The etch step (*Si)SiCl3 + HCl(g) → *SiH + SiCl4(g) (HCl breaking the last Si-Si back bond; once the site has reacted with 2 Cl2) on silicon (100)-(2×1) with a single chlorine on each dimer atom (surface unit cell of 1.18 nm²) was studied in RPBE//r²SCAN+rVV10 (remark: not checked against measurements; includes the strain of a crowded layer), where its initial-state adsorption energy E_ads (negative values indicate binding) equals 0.05 eV and its reaction energy ΔE = E(separated products) − E(separated reactants) equals -4.33 eV.

Within r²SCAN+rVV10, the ligand transfer F* + SiCl2(CH3)2 → Cl* + SiFCl(CH3)2, which hands Cl to a top In atom (originally bonded to 6 F) on (01-12) InF3 (surface unit cell of 1.17 nm²) (remark: not checked against measurements) is found to have an initial-state adsorption energy E_ads (negative values indicate binding) of -0.52 eV, a reaction energy ΔE = E(separated products) − E(separated reactants) of -0.79 eV, an energy of the adsorbed product state with respect to the separated reactants of -1.22 eV and a desorption energy of the volatile product of 0.44 eV.

The reaction O-H* + HfCl4 → O-HfCl3* + HCl (first ligand exchange) on Ge(100)-(2×1) with each dimer carrying OH on one atom and H on the other, OH always on the same side of the row (surface cell area 1.28 nm²) was studied in RPBE//r²SCAN+rVV10 (remark: not checked against measurements), where its binding energy before reaction (negative if bound) equals -0.13 eV, its net reaction energy including product desorption, from separated reactants to separated products equals 0.36 eV, its pre-desorption reaction energy, from separated reactants to adsorbed products equals 0.45 eV and its desorption energy of the gas-phase product equals -0.09 eV.

Within rev-vdW-DF2//r²SCAN+rVV10, the etch step (*O)3Si(OCH3) + HF(g) → (*O)3SiF + CH3OH(g) (HF replacing OCH3) on single-silanol-terminated (101) surface of α-cristobalite SiO2 with a hydroxyl density of 4.9 nm⁻² (1.63 nm² supercell) (remark: not checked against measurements) is found to have a binding energy of the reactant to the surface (negative if bound) of -0.69 eV, a reaction energy ΔEr (free reactants → free products) of -0.23 eV, an energy change on forming the adsorbed products from the separated reactants of -0.83 eV and a desorption energy E_des of the volatile product of 0.60 eV.

The reaction O-H* + SiMe3(NC4H8) → O-SiMe3* + pyrrolidine (first ligand exchange) on m-HfO2(-111) surface with mixed hydroxylation, 2.3 bridging and 2.3 terminal OH per nm² (surface cell area 1.31 nm²) was studied in HSE06-D3(BJ)//r²SCAN+rVV10 (remark: not checked against measurements), where its binding energy before reaction (negative if bound) equals -1.46 eV, its net reaction energy including product desorption, from separated reactants to separated products equals -1.14 eV, its pre-desorption reaction energy, from separated reactants to adsorbed products equals -1.78 eV and its desorption energy of the gas-phase product equals 0.63 eV.

The reaction AsH3(g) + H* → AsH2* + H2(g) (exchange with a surface group; the two bonds swap partners) at a surface Ge atom next to Si on Si(001)-2x1:H (surface cell area 2.36 nm²) was studied in rev-vdW-DF2//r²SCAN+rVV10 (remark: not checked against measurements), where its binding energy before reaction (negative if bound) equals -0.18 eV, its net reaction energy including product desorption, from separated reactants to separated products equals -0.54 eV, its pre-desorption reaction energy, from separated reactants to adsorbed products equals -0.58 eV and its desorption energy of the gas-phase product equals 0.04 eV.

The reaction SiHCl3(g) → SiHCl2* + Cl* (dissociative adsorption; SiHCl2 goes to the C atom and Cl to the Si atom) at an atom of a step's edge and a top atom bonded to it (bare Si and bare C) on bilayer-stepped 4H-SiC(000-1), otherwise H-saturated (surface cell area 2.62 nm²) was studied in r²SCAN+rVV10 (remark: not checked against measurements), where its binding energy before reaction (negative if bound) equals -0.48 eV and its product energy referenced to the separated reactants equals -3.38 eV.

Within RPBE//r²SCAN+rVV10, the etch step NF3(g) → F (on 2 Ru) + 2 F (each on 3 Ru) + N (on 1 Ru) (NF3 breaking its N-F bond) on adsorbate-free Ru(0001) (surface unit cell of 1.01 nm²) (remark: not checked against measurements) is found to have an initial-state adsorption energy E_ads (negative values indicate binding) of 0.25 eV and an energy of reaction, separated reactants to product of -5.66 eV.

Within RPBE//r²SCAN+rVV10, the reaction N-SiH3* + NH3 → N-SiH2(NH2)* + H2 (co-reactant's ligand exchange; following N-H* + SiH3(NiPr2) → N-SiH3* + HNiPr2; the grafted Si is bonded to one NH of the surface) on β-Si3N4(0001) with 6.0 NH2 and 6.0 NH per nm² (1.50 nm² cell) (remark: not checked against measurements) is found to have a binding energy before reaction (negative if bound) of 0.02 eV, a net reaction energy including product desorption, from separated reactants to separated products of -0.21 eV, a pre-desorption reaction energy, from separated reactants to adsorbed products of -0.19 eV and a desorption energy of the gas-phase product of -0.02 eV.

Within rev-vdW-DF2//r²SCAN+rVV10, the etch step *AlF + HCl(g) → *AlF-Cl + H (on 1 O) (HCl splitting its H-Cl bond) on amorphous Al2O3 with 7.2 F per nm² (at a site with one Al that starts bonded to F at 1.78, O at 1.80, O at 1.88, O at 1.88 and O at 1.88 Å, 1.11 nm² cell) (remark: not checked against measurements; one patch of a glass that a learned potential made; one site of one small amorphous model; the surface is metastable, as it has a lower form) is found to have a binding energy of the reactant to the surface (negative if bound) of -0.64 eV.

The ligand transfer F* + SnCl4 → Cl* + SnFCl3, which hands Cl to a top Ga atom (originally bonded to 3 F and 2 O) on fluorinated β-Ga2O3(010), θ(F) = 11.6 nm⁻² (surface unit cell of 1.37 nm²) was studied in ωB97M-V//r²SCAN+rVV10 (remark: not checked against measurements; the surface is metastable, as it has a lower form), where its initial-state adsorption energy E_ads (negative values indicate binding) equals -1.34 eV, its reaction energy ΔE = E(separated products) − E(separated reactants) equals -0.03 eV, its energy of the adsorbed product state with respect to the separated reactants equals -1.50 eV and its desorption energy of the volatile product equals 1.47 eV.